First-principles data

solid Zr(C5H9N2)4 (C5H9N2 has SMILES CC(=N)C=C(C)[NH-]), crystalline molecular solid, P21/c symmetry, primitive-cell Z = 8; rev-vdW-DF2; average Zr-N bond distance 2.303 Å; shortest non-bonded C...H distance between molecules 2.67 Å; shortest non-bonded N...H distance between molecules 2.63 Å; intermolecular d<sub>min</sub>(C···C) 3.37 Å; shortest non-bonded Zr...C distance between molecules 4.39 Å